Calculated properties

[r2SCAN+rVV10] AuBi3(02-21) surface (space group R-3m): surface energy γ = 0.60 J/m2
[hybrid DFT (HSE06)] Al2SiSe (space group I-42d): calculated VBM–CBM gap = 1.77 eV
[DFT (r2SCAN)] tetragonal zircon bismuth vanadium tetraoxide(101) surface: surface energy γ = 0.46 J/m2
[r2SCAN+U] strontium hexahydroxocuprate(II) (Sr2Cu(OH)6) (space group P21/c): E_f = -1.71 eV per atom